Calculated properties

CeNiBi [P63/mmc] by r2SCAN+rVV10 -> volume per atom 23.8 Å3/atom
CaLuPt [I4/mmm] by r2SCAN -> formation energy -0.86 eV atom⁻¹
LaZn2 [Fd-3m] by LDA -> ρ_calc 7.74 g cm⁻³, electronic density of states at the Fermi level N(EF) 0.44 per eV per atom
zinc-doped AlSb with a dopant concentration of 10^18.5 cm⁻³, annealed at 350 °C after growth at 530 °C, an anion share of 0.5 and a hydrogen partial pressure of 10^−3 bar by HSE (33% exact exchange) defect energies in mass action -> log₁₀ of the valence-band hole concentration in cm⁻³ 18.44, log10 of the number of compensating elementary charges per cm³ 12.47, dopant supersaturation -0.316 eV